Computed values

1. BiMgFeO5 [P2_1/c, No. 14]: r²SCAN+U nearest-neighbour Fe–O distance 1.90 angstrom, nearest-neighbour Mg–O distance 1.98 angstrom, nearest-neighbour Bi–O distance 2.05 angstrom
2. WMo2 [Fmmm, No. 69]: r²SCAN nearest-neighbour Mo–Mo distance 2.73 angstrom, nearest-neighbour W–W distance 2.74 angstrom
3. CrMn2NiN [P-4m2]: r²SCAN nearest-neighbour Mn–N distance 1.94 angstrom, nearest-neighbour Cr–N distance 1.95 angstrom, nearest-neighbour Mn–Ni distance 2.64 angstrom
4. CaAg2Au2 [I4/mmm, No. 139]: r²SCAN nearest-neighbour Au–Au distance 2.70 angstrom, nearest-neighbour Ag–Ag distance 2.82 angstrom, nearest-neighbour Ca–Au distance 3.12 angstrom
5. Sr3Ga4Sn4 [Immm, No. 71]: r²SCAN nearest-neighbour Ga–Ga distance 2.40 angstrom, nearest-neighbour Ga–Sn distance 2.64 angstrom, nearest-neighbour Sr–Sn distance 3.56 angstrom, nearest-neighbour Sr–Ga distance 3.58 angstrom
6. Zn3Al5 [P-1]: r²SCAN nearest-neighbour Zn–Zn distance 2.59 angstrom, nearest-neighbour Zn–Al distance 2.60 angstrom
7. Rb2H2Cl3F [Fmm2, No. 42]: r²SCAN nearest-neighbour H–F distance 0.99 angstrom, nearest-neighbour H–Cl distance 1.55 angstrom, nearest-neighbour Rb–Cl distance 3.32 angstrom
8. Ca3Ni4Cu4 [I-43m]: r²SCAN nearest-neighbour Ni–Cu distance 2.30 angstrom, nearest-neighbour Ca–Cu distance 2.96 angstrom
9. TaMnNi4 [F-43m, No. 216]: r²SCAN nearest-neighbour Ni–Ni distance 2.33 angstrom, nearest-neighbour Mn–Ni distance 2.74 angstrom, nearest-neighbour Ta–Ni distance 2.75 angstrom
10. Ti3Ir2Si3 [Cmcm, No. 63]: r²SCAN nearest-neighbour Si–Si distance 2.31 angstrom, nearest-neighbour Ir–Si distance 2.34 angstrom, nearest-neighbour Ti–Si distance 2.58 angstrom
11. RbNa2CrO4 [I-42m, No. 121]: r²SCAN+U nearest-neighbour Cr–O distance 1.71 angstrom, nearest-neighbour Na–O distance 2.31 angstrom, nearest-neighbour Rb–O distance 2.89 angstrom
12. CaCo4As2 [P4_2/mnm, No. 136]: r²SCAN nearest-neighbour Co–As distance 2.40 angstrom, nearest-neighbour Ca–As distance 2.90 angstrom
13. ReH7C2O5 [P-1, No. 2]: r²SCAN+rVV10 nearest-neighbour H–O distance 0.98 angstrom, nearest-neighbour H–C distance 1.09 angstrom, nearest-neighbour C–O distance 1.44 angstrom, nearest-neighbour Re–O distance 1.71 angstrom
14. Zr3Pd4P3 [Pnma, No. 62]: r²SCAN nearest-neighbour Pd–P distance 2.43 angstrom, nearest-neighbour Zr–P distance 2.69 angstrom
15. Zn4GaSn [F-43m]: r²SCAN nearest-neighbour Zn–Zn distance 2.63 angstrom, nearest-neighbour Zn–Ga distance 3.10 angstrom, nearest-neighbour Zn–Sn distance 3.10 angstrom
16. Li2CdSn [F-43m, No. 216]: r²SCAN nearest-neighbour Li–Cd distance 2.93 angstrom, nearest-neighbour Li–Sn distance 2.93 angstrom